Simulation summary

(101)-oriented α-cristobalite SiO2 with 4.9 single surface silanol groups per square nanometer, etch step (*O)3Si(CH3) + H2O(g) → (*O)3Si(OH) + CH4(g) (H2O replacing CH3), 1.63 nm² surface cell | transition-state theory on HSE06-D3(BJ)//r²SCAN+rVV10 with a ωB97M-V cluster correction (remark: r2SCAN+rVV10 missed its lab check on barriers) | log10 reaction rate (s⁻¹ per free site, from gas, 1 Torr, 250 °C): -15.0 | log10 reaction rate (s⁻¹ per free site, from gas, 1 Torr, 600 °C): -8.2 | log₁₀[k(25 °C)/s⁻¹] for reaction from the adsorbed complex: -27.8 | log₁₀[k(250 °C)/s⁻¹] for reaction from the adsorbed complex: -10.7 | log₁₀[k(600 °C)/s⁻¹] for reaction from the adsorbed complex: -1.6
4H-SiC(0001), with one OH on each top Si atom, reaction O-H* + MoO2Cl2 → O-MoO2Cl* + HCl (first ligand exchange), 0.98 nm² surface cell | transition-state theory on HSE06-D3(BJ)//r²SCAN+rVV10 (remark: r2SCAN+rVV10 missed its lab check on barriers; a higher saddle may lie on the way; on the hexagonally stacked one of this polytype's two terraces) | base-10 logarithm of the per-site rate (s⁻¹, per free site) of barrier crossing from the gas at 1 Torr and 100 °C: -2.7 | base-10 logarithm of the per-site rate (s⁻¹, per free site) of barrier crossing from the gas at 1 Torr and 200 °C: -2.3 | base-10 logarithm of the per-site rate (s⁻¹, per free site) of barrier crossing from the gas at 1 Torr and 300 °C: -2.1 | base-10 logarithm of the per-site rate (s⁻¹, per free site) of barrier crossing from the gas at 1 Torr and 400 °C: -1.9 | lg(k/s⁻¹), adsorbed state → TS, at 100 °C: 2.8 | lg(k/s⁻¹), adsorbed state → TS, at 200 °C: 4.5
(2×1)-reconstructed Si(100) carrying one Cl on every dimer atom, etch step (*Ge)2SiCl2 + HCl(g) → (*Ge)SiCl3 + *GeH (HCl breaking the Si-Ge back bond; once the site has reacted with 1 Cl2; Ge in place of two of the site's Si neighbours), 1.18 nm² surface cell | transition-state theory on HSE06-D3(BJ)//r²SCAN+rVV10 with a CCSD(T) cluster correction (remark: r2SCAN+rVV10 missed its lab check on barriers; a lower path may exist; includes the strain of a crowded layer) | log10 of the rate per empty site in s⁻¹ for gas-phase reactant at 1 Torr crossing the barrier at 25 °C: -32.2 | log10 of the rate per empty site in s⁻¹ for gas-phase reactant at 1 Torr crossing the barrier at 250 °C: -17.3 | log10 of the rate per empty site in s⁻¹ for gas-phase reactant at 1 Torr crossing the barrier at 600 °C: -9.2 | log10 of the rate coefficient in s⁻¹ for crossing the activation barrier from the adsorbed state, 25 °C: -25.7 | log10 of the rate coefficient in s⁻¹ for crossing the activation barrier from the adsorbed state, 250 °C: -10.0
clean Si(001)-2×1 with one Ge atom at the nearest top-layer site of the same type, not bonded to the site, reaction SiH4(g) → SiH3* + H* (dissociative adsorption) at the two atoms of one dimer (bare Si and bare Si), 2.36 nm² surface cell | transition-state theory on RPBE//r²SCAN+rVV10 (remark: r2SCAN+rVV10 missed its lab check on barriers) | base-10 logarithm of the per-site rate (s⁻¹, per free site) of barrier crossing from the gas at 1 Torr and 400 °C: -0.1 | base-10 logarithm of the per-site rate (s⁻¹, per free site) of barrier crossing from the gas at 1 Torr and 600 °C: 0.7 | base-10 logarithm of the per-site rate (s⁻¹, per free site) of barrier crossing from the gas at 1 Torr and 800 °C: 1.2 | base-10 logarithm of the per-site rate (s⁻¹, per free site) of barrier crossing from the gas at 1 Torr and 1000 °C: 1.5
(2×1)-reconstructed Ge(100) carrying one Cl on every dimer atom, etch step (*Ge)2(*GeCl)GeCl + HCl(g) → (*Ge)(*GeCl)GeCl2 + *GeH (HCl breaking the Ge-Ge back bond), 1.28 nm² surface cell | transition-state theory on r²SCAN+rVV10 (remark: this method missed its lab check on barriers) | log10 of the rate per empty site in s⁻¹ for gas-phase reactant at 1 Torr crossing the barrier at 25 °C: -20.4 | log10 of the rate per empty site in s⁻¹ for gas-phase reactant at 1 Torr crossing the barrier at 250 °C: -10.5 | log10 of the rate per empty site in s⁻¹ for gas-phase reactant at 1 Torr crossing the barrier at 600 °C: -5.0 | log10 of the rate coefficient in s⁻¹ for crossing the activation barrier from the adsorbed state, 25 °C: -14.4 | log10 of the rate coefficient in s⁻¹ for crossing the activation barrier from the adsorbed state, 250 °C: -3.6
β-Si3N4(0001) with 6.0 NH2 and 6.0 NH per nm², etch step (*N)2(*NH)Si(NH2) + HF(g) → (*N)2SiF(NH2)···*NH2 (HF adding across the Si-N back bond (to *NH), with a neighbouring group of the surface as the proton's relay), 1.50 nm² cell | transition-state theory on HSE06-D3(BJ)//r²SCAN+rVV10 (remark: r2SCAN+rVV10 missed its lab check on barriers) | log10 of the rate per empty site in s⁻¹ for gas-phase reactant at 1 Torr crossing the barrier at 250 °C: -5.4 | log10 of the rate per empty site in s⁻¹ for gas-phase reactant at 1 Torr crossing the barrier at 600 °C: -2.4 | log10 of the rate coefficient in s⁻¹ for crossing the activation barrier from the adsorbed state, 25 °C: -12.5 | log10 of the rate coefficient in s⁻¹ for crossing the activation barrier from the adsorbed state, 250 °C: -1.9 | log10 of the rate coefficient in s⁻¹ for crossing the activation barrier from the adsorbed state, 600 °C: 3.8
amorphous Al2O3 with 7.2 F per nm², ligand transfer F* + BCl3 → Cl* + BFCl2, which hands Cl to a top Al atom (originally bonded to 2 O and 2 F), 1.11 nm² cell | transition-state theory on r²SCAN+rVV10 (remark: this method missed its lab check on barriers; a barrierless path may exist; a lower path may exist; one patch of a glass that a learned potential made; the surface is metastable, as it has a lower form) | log10 of the rate per empty site in s⁻¹ for gas-phase reactant at 1 Torr crossing the barrier at 150 °C: 4.2 | log10 of the rate per empty site in s⁻¹ for gas-phase reactant at 1 Torr crossing the barrier at 250 °C: 3.7 | log10 of the rate per empty site in s⁻¹ for gas-phase reactant at 1 Torr crossing the barrier at 350 °C: 3.3 | log10 of the rate coefficient in s⁻¹ for crossing the activation barrier from the adsorbed state, 150 °C: 9.6 | log10 of the rate coefficient in s⁻¹ for crossing the activation barrier from the adsorbed state, 250 °C: 10.1 | log10 of the rate coefficient in s⁻¹ for crossing the activation barrier from the adsorbed state, 350 °C: 10.4
clean GaAs(111)B-2×2, reaction H2(g) → H* + H* (dissociative adsorption) at two atoms of one trimer (bare As and bare As), 1.66 nm² cell | transition-state theory on r²SCAN+rVV10 (remark: this method missed its lab check on barriers) | base-10 logarithm of the per-site rate (s⁻¹, per free site) of barrier crossing from the gas at 1 Torr and 400 °C: -11.2 | base-10 logarithm of the per-site rate (s⁻¹, per free site) of barrier crossing from the gas at 1 Torr and 550 °C: -8.3 | base-10 logarithm of the per-site rate (s⁻¹, per free site) of barrier crossing from the gas at 1 Torr and 700 °C: -6.3
bare cubic TaN(100), distorted, etch step *NH + HCl(g) → Cl (on 1 Ta) + *NH-H (HCl splitting its H-Cl bond; once the site has reacted with 1 HCl), 1.54 nm² surface cell | transition-state theory on rev-vdW-DF2//r²SCAN+rVV10 (remark: not checked against measurements; a barrierless path may exist; its electronic state is in doubt; the ideal slab's distortion is peculiar to this cell) | log10 of the rate per empty site in s⁻¹ for gas-phase reactant at 1 Torr crossing the barrier at 25 °C: 3.1 | log10 of the rate per empty site in s⁻¹ for gas-phase reactant at 1 Torr crossing the barrier at 250 °C: 3.0 | log10 of the rate per empty site in s⁻¹ for gas-phase reactant at 1 Torr crossing the barrier at 600 °C: 3.0 | log10 of the rate coefficient in s⁻¹ for crossing the activation barrier from the adsorbed state, 25 °C: 8.2 | log10 of the rate coefficient in s⁻¹ for crossing the activation barrier from the adsorbed state, 250 °C: 9.7 | log10 of the rate coefficient in s⁻¹ for crossing the activation barrier from the adsorbed state, 600 °C: 10.5